We ran PET-MAD-S 1.6 (machine-learned potential) on Pb4Si4Ge5C3 (Imm2) (remark: doubtful: the cell and its end members may not have kept one structure) and found that its PbSiGe2–PbSiC2 mixing energy (Amm2 endmembers as reference) is 106.9 meV/atom. When Pb4Si4Ge3C5 (Imm2) is calculated with HSE06 (remark: doubtful: it includes the strain energy of another functional's geometry), the PbSiGe2–PbSiC2 mixing energy (Amm2 endmembers as reference) is 66.47 meV/atom.